Simulation summary

Task: estimate the optB88-vdW result for Ca2Pt7GaSi3 in I-4m2, #119.
Answer: density of electronic states g(E) within roughly 0.4 eV on either side of the Fermi level 0.293 states/eV per atom

Task: estimate the DFT (LDA) result for the (0 0 1) face of Ta2W3Si10 in C2/m, #12 (10.2 Å thick layer) (remark: doubtful: it includes the strain energy of another functional's geometry).
Answer: surface formation energy 2.5 J m-2

Q: What does PET-OMat-S (machine-learned potential) give for a neutral Al-on-Nb antisite in Heusler NbCo2Al in Fm-3m (32-atom cell, from the pure elements)?
A: The E_f is -0.5 eV.

Task: estimate the HISS result for the (110) surface of V3W2Al in P4/mmm (8.8 Å film).
Answer: WF 5.0 eV